Calculated properties

According to r²SCAN, zirconium at the Σ19 (116)[1-10] symmetric tilt boundary of body-centered cubic Mo (Mo substitutional site, 2.1 Å off the boundary plane, 1 solute/0.61 nm²) (remark: this method missed its lab check) has an energy change on moving the solute from a substitutional site in bulk Mo to the segregation site of -1.00 eV.